Simulation summary

rhombohedral lanthanum aluminate (space group R3̄c, No. 167), germanium substituting for lanthanum (Ge_{La}) | G₀W₀@r2SCAN + r2SCAN relaxation energies (remark: r2SCAN misplaces the host's 4f levels; the host's gap may be too narrow; not converged with the cell's size; not checked against measurements) | (1+/1-) defect level above the top of the valence band 2.04 eV
GaAl₃P₄ (space group P4̄3m, No. 215), tin substituting for phosphorus (Sn_{P}), atomically ordered alloy | DD-RSH-CAM (remark: a charge may not be stable; this method missed its lab check) | (2+/1+) defect level above the top of the valence band 0.18 eV | (2+/1+) defect level below the bottom of the conduction band 2.28 eV
InAlP₂ (space group P4̄m2, No. 115), rhodium substituting for indium (Rh_{In}) | G₀W₀@r2SCAN + r2SCAN relaxation energies (remark: less sure for a partly filled d or f shell; not converged with the cell's size; not checked against measurements) | (0/1-) defect level above the top of the valence band 1.35 eV
indium phosphide (InP), tantalum substituting for indium (Ta_{In}), total magnetization (μB): 1 for q = +1, 2 for q = 0 | DD-r2SCAN | (1+/0) defect level above the top of the valence band 0.92 eV | (1+/0) defect level below the bottom of the conduction band 0.56 eV
zinc-blende CdS (space group F-43m), vanadium (V, which isn't a vacancy) on Cd's site | HSE06 (remark: less sure for a partly filled d or f shell; this method missed its lab check) | (1+/0) defect level above the top of the valence band 1.77 eV | (1+/0) defect level below the bottom of the conduction band 0.33 eV
HZO (HfZrO₄) (space group P2₁, No. 4), indium substituting for zirconium (In_{Zr}), atomically ordered alloy | HSE06 (remark: the host's gap may be too narrow; not checked against measurements) | (1+/1-) defect level above the top of the valence band 0.92 eV
luzonite Ga₃AlAs₄, sulfur substituting for arsenic (S_{As}), atomically ordered alloy | HSE06 + a hydrogenic model with r2SCAN's band mass (remark: this method missed its lab check) | (1+/0) defect level above the top of the valence band 1.67 eV | (1+/0) defect level below the bottom of the conduction band 0.00 eV
monoclinic zirconia, bismuth substituting for zirconium (Bi_{Zr}), total magnetization (μB): 0 for q = +1, 1 for q = 0 | HISS (remark: one charge is never the lowest (negative U); this method missed its lab check) | (1+/0) defect level above the top of the valence band 2.70 eV | (1+/0) defect level below the bottom of the conduction band 3.43 eV
cubic lanthanum oxide, tungsten interstitial defect (Wᵢ) | DD-RSH-CAM (remark: a lower state may be missing; spin-orbit coupling matters here, and is left out; less sure for a partly filled d or f shell; r2SCAN misplaces the host's 4f levels; a charge may not be stable; the host's gap may be too wide; this method missed its lab check) | (2+/1+) defect level above the top of the valence band 4.58 eV | (2+/1+) defect level below the bottom of the conduction band 1.64 eV
silicon (Si), selenium–oxygen defect pair (Se_{Si}–Oᵢ), charge-state-specific ground-state geometry | r2SCAN | (1+/0) defect level above the top of the valence band 0.62 eV | linear pressure coefficient of ε(+1/0) − E_VBM -11 meV/GPa | pressure coefficient of E_C − ε(+1/0) -7 meV/GPa
gallium nitride (GaN), germanium–nitrogen defect pair (Ge_{Ga}–Nᵢ), total magnetization (μB): 1 for q = +1, 0 for q = 0 | HSE06 | (1+/0) defect level above the top of the valence band 1.81 eV | (1+/0) defect level below the bottom of the conduction band 1.40 eV
cubic dysprosium oxide, silver interstitial defect (Agᵢ) | HSE06 (remark: a lower state may be missing; the guest may have taken a host atom's site; the carriers may be the host's own; less sure for a partly filled d or f shell; the host's gap may be too narrow; this method missed its lab check) | (1+/1-) defect level above the top of the valence band 4.38 eV | (1+/1-) defect level below the bottom of the conduction band 1.08 eV